Task: estimate the r2SCAN on HSE06 geometries result for interstitial Y in diamond cubic Si [Fd-3m] (charge +1, spin 1, about C3v symmetry, nucleus: Si with 4 Si at 2.31 to 2.55 Å and 1 Y at 2.57 Å, 2.57 Å from the atom with the most spin, mean of 3 alike) (remark: the ground state is unsure; the isotropic part lacks core polarization).
Answer: ²⁹Si isotropic hyperfine coupling constant -33.7 MHz and ²⁹Si dipolar hyperfine coupling T (A∥ = a_iso + 2T) -1.95 MHz